First-principles data

| Formula | Symmetry | System | Functional | Remark | Result |
|---|---|---|---|---|---|
| Al₄CON₂ | I4̄2m | n-type conduction | HSE06 + SOC | - | Seebeck coefficient at 900 K and a carrier concentration of 1e+18 cm⁻³ -520 μV K⁻¹; Seebeck coefficient at 900 K and a carrier concentration of 1e+19 cm⁻³ -324 μV K⁻¹; Seebeck coefficient at 900 K and a carrier concentration of 1e+20 cm⁻³ -148 μV K⁻¹ |
| CuGa3As2Te2 | P-4m2 | holes | HSE06 + SOC | - | Seebeck coefficient at 900 K and a carrier concentration of 1e+18 cm⁻³ 488 μV K⁻¹; Seebeck coefficient at 900 K and a carrier concentration of 1e+19 cm⁻³ 418 μV K⁻¹; Seebeck coefficient at 900 K and a carrier concentration of 1e+20 cm⁻³ 243 μV K⁻¹; Seebeck coefficient at 900 K and a carrier concentration of 1e+21 cm⁻³ 113 μV K⁻¹ |
| Ta₂Mg₃O₈ | C2/c | p-type transport | r2SCAN + SOC | - | Seebeck coefficient at 900 K and a carrier concentration of 1e+18 cm⁻³ 843 μV K⁻¹; Seebeck coefficient at 900 K and a carrier concentration of 1e+19 cm⁻³ 645 μV K⁻¹; Seebeck coefficient at 900 K and a carrier concentration of 1e+20 cm⁻³ 446 μV K⁻¹; Seebeck coefficient at 900 K and a carrier concentration of 1e+21 cm⁻³ 248 μV K⁻¹ |
| La3Zn3Ge2SbO14 | P321 | holes | HSE06 + SOC | The holes are so heavy that they may hop rather than move in bands, which the calculation assumes | Seebeck coefficient at 900 K and a carrier concentration of 1e+18 cm⁻³ 845 μV K⁻¹; Seebeck coefficient at 900 K and a carrier concentration of 1e+19 cm⁻³ 646 μV K⁻¹; Seebeck coefficient at 900 K and a carrier concentration of 1e+20 cm⁻³ 448 μV K⁻¹; Seebeck coefficient at 900 K and a carrier concentration of 1e+21 cm⁻³ 248 μV K⁻¹ |
| NbInSr₂O₆ | P2₁/c | n-type conduction | HSE06 + SOC | - | Seebeck coefficient at 900 K and a carrier concentration of 1e+18 cm⁻³ -817 μV K⁻¹; Seebeck coefficient at 900 K and a carrier concentration of 1e+19 cm⁻³ -619 μV K⁻¹; Seebeck coefficient at 900 K and a carrier concentration of 1e+20 cm⁻³ -422 μV K⁻¹; Seebeck coefficient at 900 K and a carrier concentration of 1e+21 cm⁻³ -235 μV K⁻¹ |
| rhombohedral ZnPrPO | - | p-type transport | HSE06 | - | Seebeck coefficient at 900 K and a carrier concentration of 1e+18 cm⁻³ 637 μV K⁻¹; Seebeck coefficient at 900 K and a carrier concentration of 1e+19 cm⁻³ 438 μV K⁻¹; Seebeck coefficient at 900 K and a carrier concentration of 1e+20 cm⁻³ 242 μV K⁻¹; Seebeck coefficient at 900 K and a carrier concentration of 1e+21 cm⁻³ 63 μV K⁻¹ |
| α-CsHF₂ | I4/mcm | n-type conduction | r2SCAN + SOC | - | Seebeck coefficient at 900 K and a carrier concentration of 1e+18 cm⁻³ -554 μV K⁻¹; Seebeck coefficient at 900 K and a carrier concentration of 1e+19 cm⁻³ -358 μV K⁻¹; Seebeck coefficient at 900 K and a carrier concentration of 1e+20 cm⁻³ -172 μV K⁻¹ |
| Al₂MgSiN₄ | I4̄2m | p-type transport | HSE06 + SOC | - | Seebeck coefficient at 900 K and a carrier concentration of 1e+18 cm⁻³ 870 μV K⁻¹; Seebeck coefficient at 900 K and a carrier concentration of 1e+19 cm⁻³ 672 μV K⁻¹; Seebeck coefficient at 900 K and a carrier concentration of 1e+20 cm⁻³ 474 μV K⁻¹; Seebeck coefficient at 900 K and a carrier concentration of 1e+21 cm⁻³ 276 μV K⁻¹ |
| HgAgSBr | Pmma | n-type conduction | HSE06 + SOC | - | Seebeck coefficient at 900 K and a carrier concentration of 1e+18 cm⁻³ -490 μV K⁻¹; Seebeck coefficient at 900 K and a carrier concentration of 1e+19 cm⁻³ -294 μV K⁻¹; Seebeck coefficient at 900 K and a carrier concentration of 1e+20 cm⁻³ -122 μV K⁻¹ |
| Ti3SnO8 | P2 | electrons | HSE06 + SOC | - | Seebeck coefficient at 900 K and a carrier concentration of 1e+18 cm⁻³ -715 μV K⁻¹; Seebeck coefficient at 900 K and a carrier concentration of 1e+19 cm⁻³ -517 μV K⁻¹; Seebeck coefficient at 900 K and a carrier concentration of 1e+20 cm⁻³ -322 μV K⁻¹; Seebeck coefficient at 900 K and a carrier concentration of 1e+21 cm⁻³ -151 μV K⁻¹ |
| CdCu₂O₄ | I4₁/amd | n-type conduction | r2SCAN + SOC | The undoped crystal's own electrons and holes change the coefficient by 10 μV/K or more up to 10¹⁸ per cm³ at 600 K and up to 10¹⁹ at 900 K, and the second set's often at heavier doping and lower temperature too. Those values hang on the gap, and on giving electrons and holes the same relaxation time. r2SCAN usually makes a gap too narrow. HSE06 gives these bands a gap of 2.40 eV | Seebeck coefficient at 900 K and a carrier concentration of 1e+18 cm⁻³ -297 μV K⁻¹; Seebeck coefficient at 900 K and a carrier concentration of 1e+19 cm⁻³ -403 μV K⁻¹; Seebeck coefficient at 900 K and a carrier concentration of 1e+20 cm⁻³ -401 μV K⁻¹; Seebeck coefficient at 900 K and a carrier concentration of 1e+21 cm⁻³ -214 μV K⁻¹ |
| CdAg₂SiS₄ | I4̄2m | n-type conduction | HSE06 + SOC | - | Seebeck coefficient at 900 K and a carrier concentration of 1e+18 cm⁻³ -450 μV K⁻¹; Seebeck coefficient at 900 K and a carrier concentration of 1e+19 cm⁻³ -257 μV K⁻¹; Seebeck coefficient at 900 K and a carrier concentration of 1e+20 cm⁻³ -99 μV K⁻¹ |
| ZnGeP₂O₈ | C2/m | n-type conduction | r2SCAN + SOC | - | Seebeck coefficient at 900 K and a carrier concentration of 1e+18 cm⁻³ -534 μV K⁻¹; Seebeck coefficient at 900 K and a carrier concentration of 1e+19 cm⁻³ -337 μV K⁻¹; Seebeck coefficient at 900 K and a carrier concentration of 1e+20 cm⁻³ -156 μV K⁻¹ |
| Al₂Ca₅Sb₆ | Pbam | p-type transport | r2SCAN + SOC | The undoped crystal's own electrons and holes change the coefficient by 10 μV/K or more up to 10¹⁹ per cm³ at 600 K and up to 10²⁰ at 900 K, and the second set's often at heavier doping and lower temperature too. Those values hang on the gap, and on giving electrons and holes the same relaxation time. r2SCAN usually makes a gap too narrow. HSE06 gives these bands a gap of 0.55 eV | Seebeck coefficient at 900 K and a carrier concentration of 1e+18 cm⁻³ 39 μV K⁻¹; Seebeck coefficient at 900 K and a carrier concentration of 1e+19 cm⁻³ 103 μV K⁻¹; Seebeck coefficient at 900 K and a carrier concentration of 1e+20 cm⁻³ 205 μV K⁻¹; Seebeck coefficient at 900 K and a carrier concentration of 1e+21 cm⁻³ 43 μV K⁻¹ |
| ZnLaCsTe₃ | Cmcm | n-type conduction | r2SCAN + SOC | - | Seebeck coefficient at 900 K and a carrier concentration of 1e+18 cm⁻³ -636 μV K⁻¹; Seebeck coefficient at 900 K and a carrier concentration of 1e+19 cm⁻³ -438 μV K⁻¹; Seebeck coefficient at 900 K and a carrier concentration of 1e+20 cm⁻³ -243 μV K⁻¹; Seebeck coefficient at 900 K and a carrier concentration of 1e+21 cm⁻³ -90 μV K⁻¹ |
| RbH2PO4·H2O | P21/c | electrons | HSE06 + SOC | - | Seebeck coefficient at 900 K and a carrier concentration of 1e+18 cm⁻³ -548 μV K⁻¹; Seebeck coefficient at 900 K and a carrier concentration of 1e+19 cm⁻³ -351 μV K⁻¹; Seebeck coefficient at 900 K and a carrier concentration of 1e+20 cm⁻³ -167 μV K⁻¹ |